Simulation summary

When a neutral native F interstitial (F(i)) in F8 Sr1 Y2 [P4/mmm, No. 123] (calculated in a cell of 33 atoms) is calculated with r2SCAN (remark: doubtful), the theoretical largest eigenvalue gap in the neighborhood of the Fermi level is 7.408 eV and the theoretical energy separation between the highest filled and lowest empty states is 0.197 eV. When As1 Ni1 S1 [Pca2_1, No. 29] is calculated with LDA (remark: doubtful: it includes the strain energy of another functional's geometry), the formation energy per atom is -0.45 eV/atom. When a Rh dopant on a Ga site (Rh(Ga)) (site 2 of 2) in hexagonal Ga2S3 (1/12 substitution) is calculated with B3LYP, the theoretical largest eigenvalue gap in the neighborhood of the Fermi level is 2.079 eV and the theoretical energy separation between the highest filled and lowest empty states is 2.079 eV. Experimentally, undoped Ga2S3 (Cc) has a band gap of 3.2 eV. When the Co3 Fe4 Ni2 Pt1 (010) surface [Amm2, No. 38] (film thickness 5.4 Å) is calculated with PBEsol, the mean NN distance is 2.445 Å, the vertical distance between the film's topmost and bottommost nuclei is 3.690 Å and the shortest nearest-neighbor distance is 2.385 Å. We ran PBEsol on a Pd dopant on a Cu site (Pd(Cu)) (site 3 of 3) in Cu3 Ti1 Zn4 [P4/mmm, No. 123] (1/12 substitution) and found that its density of states N(E) averaged over approximately EF ± 0.4 eV is 0.520 states/eV per atom. We ran HSE06 on the (11-20) surface of Al4PAs3 [P3m1] (4.0 Å film) and found that its theoretical smallest direct gap is 2.954 eV. When Ge1 La1 Ta1 [P4/nmm, No. 129] is calculated with MACE-MPA-0 (machine-learned potential), the V/N is 23.4 A^3/atom. When neutral Si on the Fe site (Si(Fe)) in Fe1 Mn1 Si2 [P4/mmm, No. 123] (32-atom supercell, elemental reference states) is calculated with PBEsol, the defect formation energy is 2.59 eV. When a B dopant on an In site (B(In)) in As1 In1 (dopant: B, 12.5%) is calculated with HSE06, the theoretical energy separation between the highest filled and lowest empty states is 0.195 eV. We ran r2SCAN+SOC on Au2 Ga2 Sr1 [P4/nmm, No. 129] and found that its density of states N(E) averaged over approximately EF ± 0.4 eV is 0.418 states/eV per atom. We ran PET-OMAD-S (machine-learned potential) on the Li1 Se2 Tl1 (110) surface [I-42d, No. 122] (film thickness 4.2 Å) and found that its surface formation energy is 0.26 J/m2. When the Ag1 Ca2 Y1 (110) surface [P4mm, No. 99] (film thickness 12.9 Å) is calculated with HSE06 (remark: doubtful: it includes the strain energy of another functional's geometry), the surface formation energy is 0.61 J/m2. We ran r2SCAN on the (100) surface of NbPt6Ni2 [C2/m] (22.0 Å film) and found that its mean NN distance is 2.633 Å, its vertical distance between the film's topmost and bottommost nuclei is 20.92 Å and its shortest nearest-neighbor distance is 2.522 Å. When neutral Ru on the La site (Ru(La)) (site 4 of 8) in Ga2 La4 Ru1 [P1, No. 1] (28-atom supercell, elemental reference states) is calculated with optB88-vdW (remark: doubtful: it includes the strain energy of another functional's geometry), the defect formation energy is 1.36 eV. We ran HSE06 on Bi2 S1 Se2 [Pnma, No. 62] and found that its theoretical electronic band gap is 1.65 eV. We ran r2SCAN on a F dopant on an O site (F(O)) (site 1 of 3) in Fe4 O11 Sr4 [Cmmm, No. 65] (1/22 substitution) (remark: not the ground state) and found that its substitution energy E_sub is -1.75 eV.